Simulation summary

Al3 Cu1 Pt1 Ru1 [No. 65], 1 + 1 superlattice
functional: rMS-RPBEl
density of states N(E) averaged over approximately E_F ± 0.4 eV: 0.357 states/eV per atom

MnFe2Si [P4/mmm]
functional: r2SCAN meta-GGA
density of states N(E) averaged over approximately E_F ± 0.4 eV: 0.482 states/eV per atom
spin polarization around the Fermi energy: -19.40 %
maximum spin magnetic moment on a single atom: 2.674 μ_B